Calculated properties

Crystal, Symmetry, System, Method, Remark, Result
gas-phase reaction GaMe2(SiH3) → GaMe(SiH3) + Me, -, -, a collision-limit estimate on CCSD(T)//PBE0-D3(BJ), not checked against measurements, upper-limit estimate of log10(k_∞ / s⁻¹) at T = 200 °C -16.3; upper-limit estimate of log10(k_∞ / s⁻¹) at T = 300 °C -10.4; upper-limit estimate of log10(k_∞ / s⁻¹) at T = 400 °C -6.2
near-interfacial O vacancy in the am-Al2O3/ZnO(11-20) heterostructure, -, "5.3 Å into the amorphous Al2O3 from interface 1, total charge +1, reaction: H in the O vacancy → the vacancy + H on a nearby anion", r2SCAN + transition-state theory with a kT/h prefactor, one path at one site in one model; not checked against measurements, "decadic logarithm of the forward rate constant in 1/s, corrected for zero-point energy, at 125 °C -25.1; decadic logarithm of the forward rate constant in 1/s, corrected for zero-point energy, at 400 °C -9.3"
[Co(C3H3NS)(H2O)5]2+ cation in aqueous media, -, "octahedral, quartet, ligand bound by 1 ring N; ligand, in any protonation state: thiazole", B3LYP-D4/C-PCM with no outer waters, -, Co-N(ring) coordination bond length 2.100 Å; length of the shortest Co–OH₂ bond 2.122 Å; length of the longest cobalt–water bond 2.145 Å
gas-phase reaction SiI3N(CH3)2 → SiIN(CH3)2 + I2, -, -, ωB97M(2)//PBE0-D3(BJ), the same calculation in ωB97M-V missed its lab check on main-group barriers; the program warned about an electronic state, ΔH‡ at 298 K for one step 282.7 kJ/mol
gaseous acetone, -, "O atom (bonded to C), isolated molecule", r2SCAN+rVV10, -, bonded O–C distance 1.21 Å
WOF3 on Si-terminated tetragonal WSi2(112), -, -, rev-vdW-DF2, "this method missed its lab check on binding energies; some starts fell apart, so it may be short-lived", "harmonic ΔG_ads at 200 °C, 10 Pa -1.84 eV; harmonic ΔG_ads at 300 °C, 10 Pa -1.53 eV; harmonic ΔG_ads at 400 °C, 10 Pa -1.23 eV"
cerium dioxide, "Fm-3m, #225", "fluorite-type structure, in shear on (001) along [110], other stresses relaxed", r2SCAN, not checked against measurements; approximate; only a few wavevectors were tested, true stress at the onset of the first instability (soft phonon mode) 9.50 GPa; engineering shear strain γ at first instability 21.0 %
monoclinic hafnia, "P2_1/c, #14", "Y substituting for Hf (YHf), charge +1, spin 1, about C1 symmetry, nucleus: Hf with 7 O at 2.04 to 2.22 Å, 2.14 Å from the atom with the most spin", DD-PBE0 on HSE06 geometries, "a lower, rearranged state exists", N↑ − N↓ in the atom's Voronoi cell -0.014 electrons
the gas-phase dissociative electron attachment e⁻ + HfCl3(dmp) → HfCl3⁻ + dmp, -, dmp: 3-dimethylaminopropyl, B2GP-PLYP-D3(BJ)//ωB97X-D3(BJ), not checked against measurements, 0 K thermochemical threshold energy 2.96 eV
low quartz (silicon dioxide), -, "Zr–vacancy complex (ZrSi–VSi), charge -1, spin 1/2, about C1 symmetry, nucleus: Zr with 6 O at 1.96 to 2.42 Å, part of the defect, 2.42 Å from the atom with the most spin", DD-PBE0 on HSE06 geometries, the isotropic part lacks core polarization, ⁹¹Zr anisotropic hyperfine coupling constant b (A∥ = a + 2b) 0.39 MHz
an isolated pair of neutral K and W atoms, -, "lowest electronic state found, head-on collision, by centre-of-mass energy", scalar-relativistic MP2, "not checked against measurements; lacks spin-orbit coupling, which matters here; less sure, as one determinant describes the pair poorly", minimum interatomic separation R_min in a collision at 1 eV 2.257 Å
SiFI* on the Si-terminated hexagonal MoSi2(10-11) surface, -, -, rev-vdW-DF2, the surface itself rearranges, Bader charge on the adsorbate (net) -0.15 e; adsorption-induced work function change at a coverage of one adsorbate per 1.07 nm² 0.00 eV; wavenumber of the stiffest harmonic adsorbate mode 813 cm⁻¹